DFT results

BaCaTiRuO6 (Pmmm) | DFT (LDA) | formation energy per atom -2.82 eV atom⁻¹
W2MoGe2Si4(010) surface (Imm2), t_film = 9.8 Å | DFT-PBE | electronic DOS in a window of about ±0.2 eV centered on the Fermi energy 0.568 states/eV per atom
Ga2AlAs3(11-20) surface (P3m1), t_film = 10.1 Å | DFT-HSE06 | IP 5.51 eV
SnO2(0001) surface (P3121), t_film = 12.5 Å | HSE06@PBE | electron affinity χ 5.54 eV [measured: SnO2 (P42/mnm): electron affinity 4.8 eV]
wurtzite AlN (P63mc), (11-20) surface, 9.4 Å film | DFT-PBEsol | IP 5.90 eV [measured: AlN (P63mc): ionisation energy 9.5 eV (air-exposed epitaxial film, unchanged after sputter and anneal, synchrotron ARUPS)]
ordered AgBr0.5Cl0.5 (P4/mmm) | DFT-HSE06 | calculated band gap 2.01 eV
Y2PtZn (P4/mmm), (110) surface, 12.6 Å film | PET-OMat-S (machine-learned potential) | surface energy 0.95 J/m²
rock salt ScN(001) surface, t_film = 15.7 Å | DFT-PBEsol | vacuum work function 3.60 eV
LaH2, (111)-oriented slab, around 10 angstroms thick, outermost hydrogen swapped out for nitrogen | DFT-PBEsol | thickness t measured between outermost atomic centres 7.826 angstrom | distance from a substituted site to the nearest host atom in the film 2.306 angstrom
NbMoS2Se2 (P3m1) | GFN1-xTB (tight binding) | electronic DOS in a window of about ±0.4 eV centered on the Fermi energy 0.528 states/eV per atom
Mg2Si(111) surface (Fm-3m), t_film = 14.6 Å | MACE-MPA-0 (machine-learned potential) | surface energy 0.65 J/m²
MoP(11-20) surface (P-6m2), t_film = 6.4 Å | DFT-PBE | electronic DOS in a window of about ±0.2 eV centered on the Fermi energy 0.759 states/eV per atom
NiSi2(110) surface (Fm-3m), t_film = 9.5 Å | DFT-PBEsol | vacuum work function 4.83 eV [measured: NiSi2 (Fm-3m): work function 5.03 eV]
Al5B2P7 (Cm) | r²SCAN+D4 | calculated largest Eg near the Fermi energy 1.219 eV | calculated ε(lowest unoccupied) − ε(highest occupied) 1.219 eV
wurtz-stannite Li2CdSnS4 | DFT-PBE (remark: doubtful: it includes the strain energy of another functional's geometry) | formation energy per atom -0.86 eV atom⁻¹
SnGeSiN4 (Imma), Ga on the Ge site (GaGe), 1 in every 4 substituted | DFT-r2SCAN | substitution energy E_sub 0.99 eV